crystal	symmetry	method	result
Tl2Lu3Cu5S8	Cm	DFT (r2SCAN)	Cu–S nearest-neighbor distance 2.24 Å; Lu–S nearest-neighbor distance 2.60 Å; Tl–Cu nearest-neighbor distance 2.86 Å; Tl–S nearest-neighbor distance 3.03 Å
VRh4Al5	P4/mmm	DFT (r2SCAN)	Rh–Al nearest-neighbor distance 2.58 Å; V–Al nearest-neighbor distance 2.67 Å
GePO3F	P21/c	r²SCAN+rVV10	P–O nearest-neighbor distance 1.51 Å; P–F nearest-neighbor distance 1.55 Å; Ge–O nearest-neighbor distance 1.94 Å
La3Mn4Si4	I-43m	DFT (r2SCAN)	Mn–Si nearest-neighbor distance 2.42 Å; La–Si nearest-neighbor distance 3.15 Å